Simulation summary

a-InGaZnO (In:Ga:Zn = 1:4:1), O atom (bonded to 2 Ga; 3.53 Å from the defect) at interstitial H (charge -1; as a hydroxyl; nearest metals Ga at 2.4 Å, In at 2.7 Å, Ga at 3.0 Å, Ga at 3.3 Å and Ga at 3.4 Å)
functional: LAK on r2SCAN geometries
remark: such values missed their lab check; a learned potential made the glass; metals trap two of the electrons, and in HSE06 such forms are almost never as stable as charge +1; includes a lasting rearrangement of the glass
¹⁷O quadrupolar coupling constant C_Q: -4.95 MHz

a-InGaZnO (In:Ga:Zn = 1:1:4), O atom (bonded to 1 Ga and 3 Zn at 1.82 to 2.08 Å), defect-free, quenched sample 5
functional: HSE06 on r2SCAN geometries
remark: such values missed their lab check; a learned potential made the glass
¹⁷O quadrupolar coupling constant C_Q: -2.63 MHz

amorphous In-Ga oxide (In:Ga = 2:1), O atom (bonded to 2 In and 1 Ga at 1.86 to 2.12 Å), defect-free, quenched sample 7
functional: HSE06 on r2SCAN geometries
remark: such values missed their lab check; a learned potential made the glass
¹⁷O quadrupolar coupling constant C_Q: 4.42 MHz

amorphous In-Ga mixed oxide with a molar In-to-Ga ratio of 3:1, O atom (bonded to 2 In and 2 Ga; to 1 In and 2 Ga without the defect; 2.47 Å from the defect) at interstitial H (charge -1; as H on metal; nearest metals Ga at 1.7 Å, In at 2.0 Å, Ga at 2.6 Å, In at 3.6 Å and Ga at 3.7 Å)
functional: LAK on r2SCAN geometries
remark: such values missed their lab check; a learned potential made the glass; usually not the lowest form at this charge
¹⁷O quadrupolar coupling constant C_Q: 2.85 MHz